{"compound": "trigonal MgHg2Cd3S3Te3", "space_group": "P31m", "method": "PBEsol", "transverse speed of sound in a polycrystal [km/s]": 1.513, "elastic Debye temperature [K]": 165.0}
{"compound": "rhombohedral BaZnCuSi", "space_group": "R3m", "method": "PET-MAD-S 1.6 (machine-learned potential)", "lowest optical phonon at the zone centre (negative if imaginary) [cm⁻¹]": 88.93}
{"compound": "tetragonal HfPt2Si2", "space_group": "I4/mmm", "system": "on the lattice of HfNi2Si2", "method": "optB88-vdW", "density of states within about 0.2 eV of the Fermi level [states/eV per atom]": 0.521}
{"compound": "tetragonal MgCdZn2Se4", "space_group": "P-42m", "method": "HSE06", "calculated band gap [eV]": 2.37}